Computed values

* ordered LaAl$_{0.5}$Ga$_{0.5}$O$_3$ (#14): r2SCAN meta-GGA (remark: doubtful) hole mass (harmonic mean over directions) 1.534 m_e
* PbCa$_2$ (#62), neutral vacant calcium site (13-fold site), 24-site supercell, μ_Pb at the Pb-rich limit: DFT (PBEsol) defect formation energy 0.9 eV
* ordered Mg$_{1.5}$Cd$_{0.5}$SnO$_4$ (#6): DFT (PBEsol) volume 12 Å³ per atom
* V3CoNi2Si3 (P3m1): mBEEF density of states within about 0.4 eV of the Fermi level 0.799 states/eV per atom
* Au$_5$Hf$_3$ (110) surface (#123), 4.9 Å slab: r2SCAN meta-GGA work function 4.3 eV
* GaZn$_2$Sc$_3$ (#164), zirconium-for-scandium substitution (8-fold site), site fraction 1/18: r2SCAN meta-GGA density of states within about 0.4 eV of the Fermi level 0.629 states/eV per atom
* Ti$_6$CN$_2$ (001) surface (#136), 18.2 Å slab: DFT (PBEsol) work function 3.1 eV
* CrGe$_2$F$_6$ (#2), two-dimensional crystal, thickness of 2 layers: HSE06 hybrid DFT ionization potential 5.3 eV
* SnGe$_7$Si$_4$ (#6): DFT (PBEsol) shear modulus (Hill average) 49.22 GPa, Young's modulus (Hill average) 120.7 GPa, Poisson's ratio (Hill average) 0.226, Vickers hardness (empirical estimate) 7.432 GPa
* SnAgSc (#186), cadmium-for-tin substitution, site fraction 1/12: HSE06 hybrid DFT substitution energy 1.3 eV
* AuCu2Sn3 (P-3m1): DFT (PBEsol) volume 20 Å³ per atom
* Cu$_3$Au (110) surface (#47), 4.3 Å slab: EAM (force field) surface energy 1.3 J/m²
* W (#223), substitutional nickel (12-fold site), site fraction 1/32: HSE06 hybrid DFT density of states within about 0.4 eV of the Fermi level 0.340 states/eV per atom
* IrSiTe (001) surface (#14), 11.6 Å slab: HSE06 hybrid DFT work function 4.6 eV
* BiHgZn$_2$I$_3$ (#6): DFT (PBEsol) volume 37 Å³ per atom
* ordered W$_{0.5}$Mo$_{0.5}$Ni (#123), vanadium-for-tungsten substitution, site fraction 1/8: r2SCAN meta-GGA density of states within about 0.4 eV of the Fermi level 0.915 states/eV per atom
* Fe11Si (C2/m): PBEsol+DMFT largest lasting moment of a d shell in the paramagnet 2.190 μB, largest instantaneous moment of a d shell 2.536 μB
* ZnSnMg$_2$O$_4$ (#6), lithium-for-magnesium substitution (site 2 of 2), 25% Li doping: HSE06 hybrid DFT calculated gap between filled and empty levels 0.000 eV
* ordered Sc$_{0.25}$Al$_{0.75}$N (#38), carbon-for-nitrogen substitution (next to 4 Al), site fraction 1/32: r2SCAN meta-GGA net spin moment of the cell 1 μB, largest spin moment on one atom 0.455 μB
* CuPtRhNb (#119): DFT (PBEsol) elastic Debye temperature 378.4 K
* ordered CrTa$_{0.5}$Nb$_{0.5}$C$_2$ (#166), tungsten-for-niobium substitution, site fraction 1/4: DFT (PBEsol) density of states within about 0.4 eV of the Fermi level 0.589 states/eV per atom, spin polarisation near the Fermi level 34.50 %, largest spin moment on one atom 1.608 μB
* Cu$_6$YGe$_2$ (#123), lead-for-germanium substitution, site fraction 1/8: DFT (PBEsol) density of states within about 0.4 eV of the Fermi level 0.328 states/eV per atom
* Ti2IrSi2 (P4/mbm), (100) surface, 6.1 Å film: DFT-LDA density of states within about 0.2 eV of the Fermi level 0.730 states/eV per atom
* VTa$_3$N$_4$ (#187), neutral vacant tantalum site (site 2 of 2), 32-atom host supercell: TPSSh (remark: doubtful) calculated gap between filled and empty levels 0.078 eV, net spin moment of the cell 1 μB